{"formula": "GaAlNP", "sg": "R3m", "case": "at 4 GPa", "xc": "DFT-PBEsol", "remark": "without LO-TO splitting", "top optical phonon [cm-1]": 687}
{"formula": "orthorhombic NbSbZr₂", "sg": "Ama2, no. 40", "xc": "DFT (LDA)", "computed band gap [eV]": 0.00}
{"formula": "Sc2InYN4", "sg": "R-3m", "xc": "DFT (LDA)", "mean electron mass [m_e]": 0.38}
{"formula": "tetragonal AlIr₂Zn", "sg": "P4/mmm, no. 123", "xc": "DFT-PBEsol", "remark": "without LO-TO splitting", "top optical phonon [cm-1]": 365}
{"formula": "tetragonal Cu₃RuTi₄", "sg": "P4mm, no. 99", "xc": "MACE-MPA-0 (machine-learned potential)", "lowest optical phonon at the zone centre (negative if imaginary) [cm⁻¹]": 56.26}
{"formula": "monoclinic La₂LiNbO₆", "sg": "P2₁/c, no. 14", "xc": "DFT (LDA)", "mean electron mass [m_e]": 1.96}
{"formula": "orthorhombic S₂Sb₂Se", "sg": "Pnnm, no. 58", "xc": "PET-OMat-S (machine-learned potential)", "volume [Å³/atom]": 29.3}
{"formula": "ZrCdZn2", "sg": "F-43m", "xc": "DFT-r2SCAN", "volume [Å³/atom]": 17.8}
{"formula": "cubic MoNb", "sg": "Fd3̄m, no. 227", "xc": "HSE03", "remark": "without LO-TO splitting", "top optical phonon [cm-1]": 264}
{"formula": "NaBiZr2O6", "sg": "R3", "xc": "r2SCAN+D3(BJ)-ATM", "lowest optical phonon at the zone centre (negative if imaginary) [cm⁻¹]": 110.7, "mean electronic relative permittivity": 4.788, "long-wavelength refractive index (mean over directions)": 2.188, "birefringence (extraordinary less ordinary index)": -0.097}
{"formula": "monoclinic AlGaIn₂S₄", "sg": "C2, no. 5", "xc": "DFT-PBEsol", "density [g/cm³]": 4.053, "mean distance to the nearest neighbour [Å]": 2.441, "lattice constant a [Å]": 9.810, "lattice constant b [Å]": 8.014, "lattice constant c [Å]": 5.927, "β of the conventional cell [°]": 126.9}
{"formula": "triclinic BeCu₂GeSe₃Te", "sg": "P1, no. 1", "xc": "PET-OMat-S (machine-learned potential)", "shear modulus (Hill average) [GPa]": 29.63, "Young's modulus (Hill average) [GPa]": 76.25, "highest zone-centre vibration of the computed cell [cm⁻¹]": 452.6, "energy of mixing from BeCu2GeTe4 and BeCu2GeSe4 in the I-4 structure [meV/atom]": 12.10, "Poisson's ratio (Hill average)": 0.287, "longitudinal speed of sound in a polycrystal [km/s]": 4.289}
{"formula": "orthorhombic Al₂O₅Zr", "sg": "Cmcm, no. 63", "case": "-1% equibiaxial strain in (001)", "xc": "DFT-PBEsol", "lowest optical phonon at the zone centre (negative if imaginary) [cm⁻¹]": 39.74, "mean electronic relative permittivity": 3.701, "long-wavelength refractive index (mean over directions)": 1.924}
{"formula": "CoPtCu", "sg": "P4/nmm", "xc": "DFT-r2SCAN", "volume [Å³/atom]": 12.7}
{"formula": "trigonal LaLiSTe", "sg": "P3m1, no. 156", "xc": "LDA+SOC", "lowest optical phonon at the zone centre (negative if imaginary) [cm⁻¹]": 89.41}
{"formula": "tetragonal HfIn₄Ta", "sg": "P4/mmm, no. 123", "case": "+1% equibiaxial strain in (001)", "xc": "WC+SOC", "computed band gap [eV]": 0.00}
{"formula": "hexagonal AlCu₅", "sg": "P6̄2m, no. 189", "xc": "EAM (force field)", "volume [Å³/atom]": 12.7}
{"formula": "wurtzite CSi", "case": "under uniaxial strain of +0.8% in the [11̄00] direction", "xc": "SCAN", "energy relative to the unstrained cell [meV/atom]": 1.026, "uniaxial stress, positive in tension [GPa]": 4.052}
{"formula": "tetragonal ordered CaS₀.₂₅Se₀.₇₅", "sg": "P4/mmm, no. 123", "xc": "DFT-PBEsol", "remark": "without LO-TO splitting", "top optical phonon [cm-1]": 261}
{"formula": "2H-WTe2", "sg": "P63/mmc", "case": "+2.4% biaxial strain in the (0001) plane, other dimensions held", "xc": "r2SCAN+rVV10", "mean distance to the nearest neighbour [Å]": 2.740, "shortest distance from W to its first shell of neighbours [Å]": 2.740, "longest distance from W to its first shell of neighbours [Å]": 2.740}
{"formula": "tetragonal N₂OTi₂", "sg": "I4/mmm, no. 139", "xc": "PET-MAD-S 1.6 (machine-learned potential)", "elastic constant C44 [GPa]": 29.09, "Poisson's ratio (Hill average)": 0.371}
{"formula": "cubic GaMgSc₂", "sg": "Fm3̄m, no. 225", "xc": "DFT-r2SCAN", "phonon-limited resistivity at 300 K [μΩ cm]": 26.8}
{"formula": "monoclinic CuGe₃NiO₈", "sg": "Cm, no. 8", "xc": "SOGGA", "largest spin moment on one atom [μB]": 1.575, "energy of mixing from Ni2Ge3O8 and Cu2Ge3O8 in the C2/m structure [meV/atom]": 0.930}
{"formula": "trigonal Cd₂Hg₂SSe₃", "sg": "P3m1, no. 156", "xc": "DFT (LDA)", "shear modulus (Hill average) [GPa]": 15.36, "Young's modulus (Hill average) [GPa]": 42.43, "elastic constant C11 [GPa]": 80.58, "elastic constant C12 [GPa]": 51.86, "elastic constant C13 [GPa]": 44.40, "elastic constant C33 [GPa]": 93.14}
{"formula": "orthorhombic AgNbRu₃Ti", "sg": "Amm2, no. 38", "xc": "DFT-HSE06", "energy of formation [eV/atom]": -0.28}
{"formula": "orthorhombic CsNa₂O₆RbZr₂", "sg": "Amm2, no. 38", "xc": "DFT-r2SCAN", "energy of formation [eV/atom]": -2.71}
{"formula": "In3Al2P3As2", "sg": "R3m", "case": "at 6 GPa", "xc": "PBE0", "volume [Å³/atom]": 22.8}
{"formula": "hexagonal GeN₂Zn", "sg": "P6₃/mmc, no. 194", "xc": "DFT-HSE06", "energy of formation [eV/atom]": 0.80}
{"formula": "Zr3Pd4BiAs3", "sg": "I222", "xc": "DFT-HSE06", "hole mass (harmonic mean over directions) [m_e]": 0.306, "energy of mixing from Zr3Pd4As4 and Zr3Pd4Bi4 in the I-42m structure [meV/atom]": 23.88}
{"formula": "hexagonal ordered Mo₀.₂₅W₀.₇₅N₂", "sg": "P6̄m2, no. 187", "xc": "DFT-PBEsol", "mean electron mass [m_e]": 0.71}
{"formula": "LuZrN2", "sg": "R-3m", "xc": "DFT-r2SCAN", "energy of formation [eV/atom]": -2.04}
{"formula": "tetragonal Cu₂Ta", "sg": "I4/mmm, no. 139", "xc": "DFT-r2SCAN", "resistivity from phonons at 300 K (along c) [μΩ cm]": 26.69}